Computed values

Ca/Nb co-substituted wurtzite GaN with cation-site fractions of 4.17% Ca and 2.08% Nb, zero stress, single Ga45Ca2NbN48 SQS, monodomain state
functional: DFT-HSE06
remark: not checked against measurements
piezoelectric tensor component e33: 0.84 C/m²
piezoelectric tensor component e31: -0.40 C/m²
piezoelectric tensor component e15: -0.28 C/m²
thin-film piezoelectric stress constant e31,f (clamped): -0.64 C/m²

a-InGaZnO (In:Ga:Zn = 5:1:6), O atom (bonded to 2 In and 2 Zn; 2.74 Å from the defect) at interstitial H (charge -1; as H on metal; nearest metals In at 1.9 Å, In at 2.0 Å, In at 2.2 Å, Zn at 2.9 Å and In at 3.5 Å)
functional: DFT-r2SCAN
remark: such values missed their lab check; a learned potential made the glass; usually not the lowest form at this charge; includes a lasting rearrangement of the glass
¹⁷O NMR quadrupolar coupling parameter C_Q: 1.39 MHz
asymmetry η_Q of the quadrupole coupling tensor: 0.43

non-crystalline InGaZnO4, nearest metal to an H on metal at an O vacancy holding two H (charge +2)
functional: HSE06 ΔSCF on r2SCAN geometries
remark: not checked against measurements; a learned potential made the glass; some sites aren't minima in HSE06
1-standard-deviation spread of the In 3d XPS chemical shift over the 4 sites at which that atom is indium: 0.27 eV

SiF4 adsorbed on a free sheet of graphene, coverage 0.77 per nm², intact
functional: RPBE-D3//r2SCAN+rVV10
remark: not checked against measurements
adsorption energy (negative if bound): -0.20 eV

amorphous TiO2 with 4.1×10¹⁴ OH/cm², MoCl5 adsorbed on a full inhibitor layer of aniline (bound by aniline + OH* → C6H6N* + H2O; 2.7 per nm²), less one molecule per cell,, A = 1.46 nm² per cell
functional: HSE06-D3(BJ)//r2SCAN+rVV10
remark: not checked against measurements; one patch of a glass that a learned potential made
molecular adsorption energy (negative if bound): -2.02 eV

CHC* → C2* + H* on C49 TiSi2(021) (Si-terminated, a < c < b setting)
functional: harmonic transition-state theory on r2SCAN+rVV10//rev-vdW-DF2
remark: the same calculation in rev-vdW-DF2 missed its lab check on barriers
decadic logarithm of the forward rate coefficient in s⁻¹ at 200 °C: 0.8
decadic logarithm of the forward rate coefficient in s⁻¹ at 300 °C: 2.9
decadic logarithm of the forward rate coefficient in s⁻¹ at 400 °C: 4.5
common logarithm of the rate constant of the back reaction in s⁻¹ per site, at 300 °C and unit coverages: 4.5

EtSH adsorbed on Si(100)-(2×1), with one NH2 and one H on each dimer, and every NH2 on the same side of the row, molecular adsorbate, areal density 0.85 nm⁻²
functional: r2SCAN+rVV10
net Bader charge of the adsorbate: 0.00 e
ΔE_vac on adsorption: -0.21 eV

gas-phase dissociation NEt3 → NEt2 + C2H5, parent molecule: triethylamine
functional: PBE0-D3(BJ)//ωB97X-D3(BJ)
remark: not checked against measurements
bond dissociation energy (BDE) at 0 K: 2.96 eV